Calculated properties

- Mg3Lu [#225]: r2SCAN V/N 23.6 Å³/atom
- TiS [P63/mmc], -2.4% biaxial strain in the (10-10) plane: vdW-DF3-opt1 avg. Fermi velocity v_F 2.887 10⁵ m/s, E_strained − E_unstrained 14.68 meV/atom, average of the two in-plane principal stresses (tension taken as positive) -7.064 GPa
- TaIrSi [F-43m]: PET-OMat-S (machine-learned potential) K_0 205 GPa
- caesium zirconium chloride [#164]: PBEsol softest optical mode frequency at q = 0 (negative if unstable) 40.94 1/cm, mean clamped-ion dielectric constant 3.184, isotropically averaged refractive index n(λ → ∞) 1.784, birefringence (n_e − n_o) -0.032